When Co at the (20-21)[1-210] symmetric tilt grain boundary in hcp Ru (substituting on the most compressed Ru site, one solute atom per 0.72 nm²) is calculated with r²SCAN (remark: this method missed its lab check), the solute segregation energy, referenced to a substitutional site in bulk Ru (negative values favour segregation) is -0.21 eV.
We ran r²SCAN on W at the coincidence-site-lattice interface Ru(0001)/β-Si3N4(0001) (substituting for Ru 0.9 Å from the interface plane, one solute atom per 1.58 nm², matched at 25:3 surface cells, rotated by 30°, Si3N4 strained by 2.6% and 2.6%) (remark: not checked against measurements; an idealized interface, with no sites tried inside the Si3N4) and found that its solute segregation energy, referenced to a substitutional site in bulk Ru (negative values favour segregation) is -0.43 eV.
When Si segregant at the N-terminated Ru(0001)/TiN(111) coincidence interface (one solute atom per 1.01 nm², matched at 16:13 surface cells, rotated by 13.9°, TiN strained by 0.3% and 0.3%) is calculated with GGA-PBEsol (remark: not checked against measurements; an idealized interface, with no sites tried inside the TiN), the lowest segregation energy, referenced to a substitutional site in bulk Ru (negative values favour segregation) is -0.62 eV.